First-principles data

gallium mononitride (GaN), Mg interstitial defect, q = +2, without phonon-carrier scattering, orientational average by r2SCAN + T-matrix and Boltzmann transport (remark: this method missed its lab check on dopants that give free carriers; the defect's scattering is probably a little low) => lattice contribution to the thermal conductivity at 300 K with 1 × 10¹⁷ defects per cm³ 240 W m⁻¹ K⁻¹, lattice thermal conductivity (LTC) with 1 × 10^18 defects/cm^3 at T = 300 K 235 W m⁻¹ K⁻¹, lattice heat conductivity for 1 × 10¹⁹ defects per cubic centimeter at 300 K 202 W m⁻¹ K⁻¹, 300 K lattice thermal conductivity at a defect density of 1E20 cm-3 122 W m⁻¹ K⁻¹, κL at 300 K with 1 × 10²¹ defects/cm³ 55.8 W m⁻¹ K⁻¹